{"formula": "Tl3Bi(AsO4)2", "sg": "P-3m1, no. 164", "xc": "r2SCAN shifted to the HSE06 gap", "n(E ⊥ c) at 589 nm": 2.16, "refractive index for 589 nm light polarised parallel to the c-axis": 2.22}
{"formula": "Na2LiFeN2", "sg": "Ibam, no. 72", "xc": "r2SCAN+rVV10", "magnitude of the N quadrupole coupling constant [MHz]": 1.32, "maximum nitrogen nuclear quadrupole resonance (NQR) frequency [MHz]": 1.13}
{"formula": "Ca3PdZn", "sg": "P21/m", "xc": "r²SCAN", "plasma frequency [eV]": 3.37, "Fermi velocity v_F (rms) [×10⁵ m/s]": 4.32, "bulk resistivity × electron mean free path [×10⁻¹⁶ Ω m²]": 20.3, "smallest intraband plasma frequency [eV]": 2.71, "largest principal plasma frequency [eV]": 3.97, "ρ_0λ along the best axis [×10⁻¹⁶ Ω m²]": 16.0}
{"formula": "BaZn3As3", "sg": "Pm-3n, no. 223", "xc": "r²SCAN", "lightness (L*)": 61, "CIE a*": 0.00, "CIELAB b*": -13, "colour coordinate C* (CIELAB)": 13}
{"formula": "BaIrSb2", "sg": "Cmcm, no. 63", "xc": "r2SCAN+rVV10", "shear modulus G [GPa]": 35.1, "elastic modulus (E) [GPa]": 91.1, "Poisson ratio": 0.30, "D_calc [g/cc]": 8.80, "inverse volume compressibility [GPa]": 74.1, "elastic anisotropy (universal index)": 0.09}
{"formula": "Sr2TaNiS5", "sg": "P21, no. 4", "xc": "r²SCAN", "cell volume per atom [A^3/atom]": 21.5}
{"formula": "Mn2GaC", "sg": "R-3m", "xc": "r²SCAN", "plasma frequency [eV]": 2.49, "Fermi velocity v_F (rms) [×10⁵ m/s]": 3.19, "bulk resistivity × electron mean free path [×10⁻¹⁶ Ω m²]": 28.5, "smallest intraband plasma frequency [eV]": 1.78, "largest principal plasma frequency [eV]": 2.77, "ρ_0λ along the best axis [×10⁻¹⁶ Ω m²]": 25.5}
{"formula": "AgPu4O12", "sg": "P-1, no. 2", "xc": "r2SCAN+U", "total magnetic moment per atom [Bohr magnetons per atom]": 0.65}
{"formula": "Ba2TiO3F", "sg": "P4/nmm, no. 129", "xc": "r2SCAN+U", "electron band mass [m_e]": 1.00}
{"formula": "Mg3Pd2AuIn3", "sg": "P-62m, no. 189", "xc": "r²SCAN", "avg. Bader charge (Mg) [e]": 1.58, "avg. Bader charge (Pd) [e]": -1.21, "avg. Bader charge (Au) [e]": -2.14, "avg. Bader charge (In) [e]": -0.06}
{"formula": "A15 Zr3Au", "xc": "r²SCAN", "principal EFG component V_zz at the Zr site [×10²¹ V/m²]": 11.8, "η of the EFG at Zr": 0.00, "magnitude of the Zr quadrupole coupling constant [MHz]": 50.3, "maximum zirconium nuclear quadrupole resonance (NQR) frequency [MHz]": 15.1, "principal EFG component V_zz at the Au site [×10²¹ V/m²]": 0.00}
{"formula": "LuCuS2", "sg": "Pnma", "xc": "r²SCAN", "magnitude of the Cu quadrupole coupling constant [MHz]": 17.2, "maximum copper nuclear quadrupole resonance (NQR) frequency [MHz]": 8.66}